Computed values

| crystal | space group | case | functional | density of states within about 0.2 eV of the Fermi level [states/eV per atom] |
|---|---|---|---|---|
| Z phase (NbCrN) | - | +4.5% shear deformation between [100] and [001] | WC | 0.386 |
| Mn₄BC | No. 97 | - | PBEsol+SOC | 1.134 |